## gaseous Cu(nacnac)(N2), name: (N,N'-dimethyl-2,4-pentanediiminato)(dinitrogen)copper
ωB97X-D3(BJ) results
center-to-ligand d_min(Cu–N): 1.878 Å
max. central atom-ligand distance d(Cu-N): 1.931 Å
smallest N–Cu–N bond angle: 103 degrees
widest N–Cu–N angle: 128 degrees